Computed values

According to r2SCAN, Pb incorporated on the In sublattice in Ag₃In (space group C2/m) (1 out of 8) has an a of 5.931 Å, a unit-cell parameter b of 5.928 Å, a unit-cell edge length c of 8.939 Å, an average of the 12 shortest interatomic distances from the doping site of 3.024 Å and a lattice volume change on a per-atom basis of 1.220 %.
According to SevenNet-l3i5+D3(BJ) (machine-learned potential), MgZrSe₂ (space group P6₃/mmc) has a Hill-averaged shear modulus GH of 43.15 GPa, a VRH-averaged elastic modulus E of 111.8 GPa, a C11 of 140.2 GPa, a C12 of 65.26 GPa, a C13 of 60.13 GPa and a C33 of 171.8 GPa.
According to HSE06, the (112̄0) surface of Ni₅Cu (space group P6̄m2) (4.9 Å thick layer) (remark: doubtful: the cells may be in different spin or electronic states, so their differences needn't come from the stated change) has a density of electronic states g(E) within roughly 0.2 eV on either side of the Fermi level of 0.222 states/eV per atom, a spin polarization near the Fermi level of 17.94 % and a largest on-site spin moment of 1.018 μ_B.
According to SCAN+rVV10, the (100) surface of ScPt₂Zn (space group I4̄m2) (5.7 Å thick layer) (remark: doubtful: it includes the strain energy of another functional's geometry) has a surface energy per unit area of 2.1 J/m².
At the r2SCAN level, a neutral Mn-on-vanadium antisite in VCr₂Mn₃ (space group P4/mmm) (cell size N_atoms = 24) (remark: doubtful: the cells may be in different spin or electronic states, so their differences needn't come from the stated change) shows a density of electronic states g(E) within roughly 0.4 eV on either side of the Fermi level of 0.795 states/eV per atom and a net spin magnetization integrated over the cell of 8.634 μ_B.
At the r2SCAN level, the (110) surface of half-Heusler ErAuSn (space group F4̄3m) (4.7 Å thick layer) shows a density of electronic states g(E) within roughly 0.2 eV on either side of the Fermi level of 1.301 states/eV per atom, a spin polarization near the Fermi level of -70.07 % and a largest on-site spin moment of 2.727 μ_B.
According to PBEsol+DMFT, TiAl3-type VPt₃ has a largest lasting magnetic moment of any d shell in the paramagnetic regime of 0.655 μ_B and a largest equal-time local magnetic moment of any d shell of 1.973 μ_B.
According to PBEsol+SOC, the (100) surface of NdZnAsO (space group P4/nmm) (4.0 Å thick layer) has an electron work function of 4.3 eV.
According to PBEsol, a (110) slab of Ta₅Nb₄Pt (t_film ≈ 9 Å, surface ∥ parent {110}_cubic, outermost Nb → V) has a density of electronic states g(E) within roughly 0.2 eV on either side of the Fermi level of 1.236 states/eV per atom.
At the TASK level, Ta incorporated on the Nb sublattice in A15 Nb₃Ge (1 out of 24) shows a density of electronic states g(E) within roughly 0.4 eV on either side of the Fermi level of 0.983 states/eV per atom.
According to r2SCAN, Ru incorporated on the Nb sublattice (7-fold site) in Nb₅Se₄ (space group I4/m) (1 out of 15) has a substitutional energy of 1.5 eV.
According to PET-OMat-S (machine-learned potential), ScFe₄Ga₄Al₄ (space group I4/mmm) has an incompressibility of 120 GPa.